Formula, Space group, System, experiment, Functional, ΔH_f [eV per atom]
hexagonal Sc3AlN2, P6_3/mmc, -, -, r²SCAN, -1.57
Cd0.733Sr0.267CN2, R-3m, random-alloy phase, -, r²SCAN, -0.27
strontium carbide-II, C2/c, -, SrC2 (I4/mmm): formation enthalpy = -18 kcal/mol (298 K), r²SCAN, -0.14
YV0.5Mn0.5O3, Pnma, random alloy, -, r²SCAN+U, -3.16
monoclinic Ba5CrN5, C2/m, -, -, r²SCAN+rVV10, -0.99
monoclinic Sn2WO5, P2_1/c, -, -, r²SCAN+rVV10, -1.89
Zn0.25Mn0.75V2O4, I4_1/a, random-alloy phase, -, r²SCAN+U, -2.40
monoclinic Li2Nb4O11, C2/m, -, -, r²SCAN+rVV10, -2.79
Hf0.619Pt0.381Se2, P-3m1, random-alloy phase, -, r²SCAN+rVV10, -1.07
GaInSb (Ga content 11.1%), F-43m, random-alloy phase, -, r²SCAN+rVV10, -0.20
Y3ZnC3, Pmma, -, -, r²SCAN+rVV10, -0.45
tetragonal YbOs2Si2, I4/mmm, -, -, r²SCAN, -0.68
Zr5Si2.25Ga0.75, P63/mcm, random alloy, -, r²SCAN, -0.80
Nb0.5V0.5Al3, I4/mmm, random alloy, -, r²SCAN, -0.40
hexagonal YGaO3, P6_3cm, -, -, r²SCAN, -2.99
α-Bi2O3, P21/c, -, "formation enthalpy = -574 kJ/mol (monoclinic, 298 K)", r²SCAN, -1.28